Simulation summary

With r2SCAN meta-GGA, we obtain for BaPd4B (space group Pnma, No. 62) a temperature coefficient of resistance (TCR) at room temperature of 0.37 % per K, a ρ(77 K) of 4.3 μΩ cm, an electrical resistivity ρ at room temperature of a 8 nm wire oriented along the most favourable of the three axes of 34 μΩ cm, a current-weighted carrier mean free path ℓ (300 K) of 13 nm, a Drude relaxation time at room temperature of 25 fs and an electronic thermal conductivity κe at room temperature estimated using the Wiedemann-Franz law of 30 W/m·K.